First-principles data

Formula	Symmetry	System	measured	Theory	Remark	Result
ZnBeS₂	No. 33	bands: hse06, direction: fastest, kelvin: 300, field: 100, length: 50	-	ensemble Monte Carlo (on r2SCAN's valleys corrected by HSE06)	with couplings borrowed from higher states	MC-simulated electron mobility μn along the applied field 130 cm2/V·s
Hf2TaPt6	Cmcm	gap: HSE06	-	Meep, on r2SCAN	-	mask ΔBF between two pitches 8.7 nm; dense L/S contrast of the mask 92.3 %
NbSbO₅	No. 74	temperature: 300	-	Boltzmann equation in the hybrid HSE06	-	orientation-averaged phonon thermal conductivity at room temperature calculated with the HSE06 hybrid functional 16.6 W/m-K; lattice contribution to the thermal conductivity at room temperature, minimized over direction (Boltzmann equation, HSE06 hybrid functional) 7.84 W/m-K; lattice thermal conductivity anisotropy ratio κ_max/κ_min at room temperature (BTE, HSE06) 3.60; average phonon linewidth-to-frequency ratio at room temperature from the Boltzmann transport equation with HSE06 2.00 %; off-diagonal fraction κOD/κL at room temperature from phonon Boltzmann transport at the HSE06 level 4.00 %
NbRhGe	Pnma	(101) surface	-	r2SCAN+rVV10	-	electron work function 4.3 eV
ZnSi₂O₅	No. 66	-	-	r2SCAN meta-GGA	-	formation energy from the elements -2.7 eV/atom
V₂P₂O₇	No. 15	-	-	r2SCAN+U	-	volume 11 A^3/atom
yttrium pyrogermanate (Y₂Ge₂O₇)	No. 12	gap: G0W0	-	the Bethe-Salpeter equation (on r2SCAN's bands)	-	BSE-calculated electron–hole binding energy of the lowest-lying spin-singlet exciton 0.618 eV; energy of the first bright exciton relative to the lowest singlet exciton 0.000 meV; offset above S1 of the lowest singlet exciton that is not optically dark 0.000 meV; total oscillator strength f_tot of the first bright exciton 0.73 per nm³; first bright exciton's oscillator strength in its most strongly absorbed polarisation 2.2 per nm³
B3 zinc oxide	-	temperature: 300, grain: 20	ZnO (wurtzite, P63mc): thermal conductivity = 0.54 W/(cm K) (approximate value)	Boltzmann equation in r2SCAN	-	average lattice thermal conductivity at room temperature from the Boltzmann transport equation with r2SCAN 53.01 W/m-K; 300 K lattice thermal conductivity (LTC) in the lowest-κ direction from r2SCAN Boltzmann transport calculations 53.01 W/m-K; r2SCAN Boltzmann-transport lattice thermal conductivity anisotropy (highest/lowest direction) at room temperature 1.00; mean relative phonon linewidth at room temperature (BTE, r2SCAN) 0.71 %; off-diagonal fraction κOD/κL at room temperature (BTE, r2SCAN) 0.50 %; r2SCAN orientationally averaged lattice thermal conductivity κ_lat for 20 nm grains at room temperature 11.7 W/m-K
β-vanadium pentoxide	-	temperature: 300	V2O5 (Pmmn): thermal conductivity = 4.4 W/(m K) (298 K)	Boltzmann equation in r2SCAN+U+rVV10	-	r2SCAN+U BTE lattice thermal conductivity κ_lat at room temperature, averaged over x, y and z 6.65 W/m-K; κ_lat along the lowest-conductivity axis (T = 300 K, BTE, r²SCAN+U) 2.49 W/m-K; κL,max/κL,min (300 K, r2SCAN+U+vdW) 4.6; frequency-normalised mean phonon broadening at room temperature in r2SCAN+U with van der Waals interactions 2.4 %; proportion of κ_lat due to intermode phonon tunnelling at room temperature (Boltzmann transport, r²SCAN+U) 8.00 %
Pd₆PH₂	No. 63	-	-	r2SCAN meta-GGA	-	formation energy from the elements -0.2 eV/atom
AlHf₄N₃	No. 194	-	-	r2SCAN meta-GGA	-	density 11.94 g/cc; ΔE vs. competing phases 21 meV/atom; E_coh 6.97 eV/atom; D(EF) 0.23 per eV per atom
CsCu₂Br₃ (010) surface	No. 63	-	-	r2SCAN+rVV10	-	γ_surf 0.2 J/m2